Calculations on LiTiRhGe (F-43m) with GGA-PBEsol yield a shear modulus (Hill average) of 78.03 GPa, a Young's modulus (Hill average) of 200.8 GPa, an elastic constant C11 of 212.8 GPa, an elastic constant C12 of 128.7 GPa and an elastic constant C44 of 117.9 GPa. With SOGGA11, we obtain for Co4Ni5Pt (Amm2) (+5.4% shear strain between [100] and [001]) a magnetic moment of 1.00 μB/atom. Calculations on ZrWGe (P4/nmm) with vdW-DF2 yield a density of states within about 0.2 eV of the Fermi level of 0.668 states/eV per atom. With GGA-PBEsol, we obtain for HfTi4N (C2/c) (+1.2% biaxial strain in the (010) plane) a calculated band gap of 0.00 eV. Calculations on Nb (Fm-3m) with CHGNet 0.3.0 (machine-learned potential) (remark: doubtful: the cell is unstable against strain in DFT) yield an elastic constant C11 of 135.6 GPa, an elastic constant C12 of 149.1 GPa and an elastic constant C44 of 27.88 GPa. With DFT-LDA, we obtain for Ba2SrWO6 (C2/m) (+0.75% biaxial strain in the (010) plane) a volume of 15.4 Å³/atom. With PET-OMat-S (machine-learned potential), we obtain for Mn2Mo3Pt2Ni3 (P4/mmm) a lowest optical phonon at the zone centre (negative if imaginary) of 54.93 cm⁻¹. Calculations on PbSrTi2O6 (P4/mmm) with GGA-PBEsol yield a volume of 11.9 Å³/atom. Calculations on hexagonal uranous-uranic oxide (started as Amm2) with PBEsol+SOC (remark: doubtful: differences from other cells or methods may come from unequal k-meshes, smearings or other settings) yield a magnetic moment of 0.13 μB/atom. Calculations on Mg2CdZn2O5 (I-4m2) with HSE yield a calculated smallest direct gap of 2.725 eV. With GFN1-xTB (tight binding), we obtain for Ag2ZnCl4 (Aem2) a highest zone-centre vibration of the computed cell of 271.7 cm⁻¹ and an energy relative to the I-4 order of 31.29 meV/atom. With HSEsol, we obtain for Co6SnTeSe (I4mm) (spins ferromagnetic) a density of states within about 0.4 eV of the Fermi level of 0.197 states/eV per atom, a spin polarisation near the Fermi level of -1.14 % and a largest spin moment on one atom of 1.915 μB. Calculations on CuNi2In (I-4m2) (on the lattice of PtNi2In) with DFT-LDA yield a magnetic moment of 0.00 μB/atom. Calculations on YCr2Ge2 (I4/mmm) (at 7.5 GPa) with GGA-PBEsol yield a magnetic moment of 0.00 μB/atom. Calculations on Pb3ZnS4 (P4/mmm) with r²SCAN yield a formation energy of -0.58 eV/atom. With mTASK, we obtain for Cd3NbAu4 (P4/mmm) (on the lattice of Mg3NbAu4) a density of states within about 0.2 eV of the Fermi level of 0.339 states/eV per atom.